Computed values

With SevenNet-0 (machine-learned potential), we obtain for Sc6SiGeS4 (Pmmn) (2 + 2 superlattice) a volume per atom of 18.9 Å^3/atom.
With PBEsol, we obtain for Zr2Ta2FeCo (P422) (2 + 2 superlattice) an E_form of -0.19 eV/atom.
Calculations on CoPt3Al2 (Cm) with PBEsol yield a volume per atom of 13.8 Å^3/atom.
Calculations on AuB2 (P6/mmm) with RPA@r2SCAN yield an E_form of 0.68 eV/atom.
Calculations on Pb2Sn2TeSSe2 (Cm) (2 + 2 superlattice) with rev-vdW-DF2 yield an E_form of -0.46 eV/atom.
Calculations on BaAg2Al (Cmcm) with mBEEF yield an electronic density of states near the Fermi level (within about 0.4 eV) of 0.590 states/eV per atom.
Calculations on Ag2ScAlO4 (P2/c) (2 + 2 superlattice) with mBJ yield an electron effective mass of 0.61 mₑ.
Calculations on RbScSeS (Pm) (1 + 1 superlattice) with PBEsol yield an E_form of -1.68 eV/atom.
With PET-OMat-S (machine-learned potential), we obtain for SnGeO4 (P-42_1m) (2 + 2 superlattice) a compression modulus of 179 GPa.
Calculations on LuKF4 (P4/mmm) with SevenNet-l3i5 (machine-learned potential) yield an E_form of -3.76 eV/atom.
Calculations on MgZrCo2Ni2 (Imm2) (1 + 1 superlattice) with PBEsol yield a net magnetization of 0.25 μB per atom.
With WC, we obtain for Co2V2Se3S3 (Pm) (1 + 1 superlattice) an electronic density of states near the Fermi level (within about 0.4 eV) of 0.616 states/eV per atom.